Simulation summary

When gaseous MgCp(vinyl)⁺ (doublet, cation of: (cyclopentadienyl)(vinyl)magnesium) is calculated with ωB97X-D3(BJ), the minimum center–ligand bond length r(Mg–C) is 2.235 Å, the longest center-to-ligand Mg–C distance is 2.263 Å and the θ(C-Mg-Cp) is 178 deg.